Calculated properties

thermal ALD of Mo on Mo(110) from MoO2(acac)2, then chd, doses: 10 Pa for 2 s then 100 Pa for 10 s, with 5 s purges, acac: acetylacetonate, chd: 1,3-cyclohexadiene by a mean-field microkinetic model on RPBE//rev-vdW-DF2 (worse than guessing on published processes) (remark: this model missed its lab check; the model has no sink for the precursor's carbon, so any that stays limits growth; no growth of Mo, with solid Mo2C favoured; that may be false, as this functional puts deposition too far uphill) -> net Mo growth per cycle (300 °C) 0.00 atoms/nm², net Mo growth per cycle (400 °C) 0.00 atoms/nm²